compound; symmetry; case; method; result; experimental value
orthorhombic Ga3AlPAs3; Pmm2; +3% uniaxial strain along [100]; HSE06; "lattice constant a 4.094 Å; lattice constant b 7.948 Å; lattice constant c 5.548 Å; density 4.525 g/cm³; mean distance to the nearest neighbour 2.422 Å; shortest distance from Ga to its first shell of neighbours 2.384 Å"; -
orthorhombic ErFeAl; Amm2; -; PBE; "lattice constant a 8.642 Å; lattice constant b 5.359 Å; lattice constant c 9.151 Å"; -
Ti2W7; P-3m1; +3.6% uniaxial strain along [1-100]; r2SCAN; "lattice constant a 4.590 Å; lattice constant c 8.134 Å; density 15.90 g/cm³; mean distance to the nearest neighbour 2.677 Å; shortest distance from Ti to its first shell of neighbours 2.709 Å; longest distance from Ti to its first shell of neighbours 3.211 Å"; -
Sr2IrO4; I4/mmm; -; r2SCAN; "lattice constant a 3.929 Å; lattice constant c 12.68 Å; density 7.323 g/cm³; mean distance to the nearest neighbour 2.125 Å"; a = 3.89, c = 12.92 Å (K2MgF4 type)
Sn2Re2Se5Te3; P3m1; at 4 GPa; r2SCAN+rVV10; "lattice constant a 3.574 Å; lattice constant c 25.21 Å; density 8.263 g/cm³; mean distance to the nearest neighbour 2.682 Å; shortest distance from Se to its first shell of neighbours 2.536 Å; longest distance from Se to its first shell of neighbours 2.713 Å"; -
CaRuN3; Cmcm; -; r2SCAN; "lattice constant a 3.953 Å; lattice constant b 11.91 Å; lattice constant c 5.802 Å; density 4.456 g/cm³; mean distance to the nearest neighbour 1.724 Å"; -
CO2-III; -; -2.4% uniaxial strain along [100]; HSE06+D3; "lattice constant a 5.448 Å; lattice constant b 4.993 Å; lattice constant c 6.607 Å; density 1.627 g/cm³; mean distance to the nearest neighbour 1.162 Å; shortest distance from C to its first shell of neighbours 1.162 Å"; unstrained CO2 (solid, Pa-3): density 1.563 g/cm³ (dry ice)
tetragonal WGe2; I4/mmm; +3.6% biaxial strain in the (001) plane; r2SCAN; "lattice constant a 3.443 Å; lattice constant c 8.068 Å; density 11.43 g/cm³; mean distance to the nearest neighbour 2.654 Å; shortest distance from Ge to its first shell of neighbours 2.618 Å; longest distance from Ge to its first shell of neighbours 2.816 Å"; "WGe2 (β, MoSi2 type, I4/mmm): a = 3.32, c = 8.192 Å (synthesised at high pressure); unstrained WGe2 (MoSi2 type, I4/mmm): density 12.1 g/cm³ (X-ray density, Ge-rich limit of homogeneity range, X-ray powder diffraction)"